Computed values

formula; space group; functional; remark; ΔE_mix vs. Pm-3m SrTiO3 and Pm-3m SrSnO3 [meV/atom]
SnTiSr2O6; Fm-3m; r2SCAN; doubtful: it includes the strain energy of another functional's geometry; -1.125